r2SCAN on r2SCAN+rVV10 geometries gives a Si atom (in C3H9Si; bonded to 3 C, and to Ge of the surface) of the adsorbed product of the step Ge-H* + SiMe3(NMe2) → Ge-SiMe3* + HNMe2 on Ge(111) with a full monolayer of H, one bound to each top Ge atom (adsorbed at a surface density of 0.80 × 10¹⁴ per cm²) (remark: the product may have lower forms) a ground-state Bader charge of Si of 2.33 e, a Bader charge of Si with the core hole (hole charge included) of 1.30 e and a Bader electron gain ΔN of the adsorbate in response to core ionization (overestimates the transferred charge) of 0.75.
HSE06 ΔSCF on r2SCAN geometries gives an In atom (with a share of the trapped electrons; neighbours O at 2.12, 2.16, 2.29 and 2.34 Å; nearest metal In at 3.02 Å; 2.07 Å from the defect) at an O vacancy holding one H (charge -1; as H on metal; the missing O was bonded to 2 In and 1 Ga; nearest metals In at 2.0 Å, In at 2.1 Å, Ga at 2.1 Å, Zn at 2.7 Å and Zn at 3.2 Å) in amorphous InGaZnO_x (In/Ga/Zn molar ratio 2/1/1) (remark: not checked against measurements; a learned potential made the glass; it may ionize in a larger cell; metals trap two of the electrons, and in HSE06 such forms are almost never as stable as charge +1; without the cell's charged background, about 0.2 eV higher per unit of positive charge) a ΔEB(In 3d) with respect to the pristine-film In average of -0.93 eV.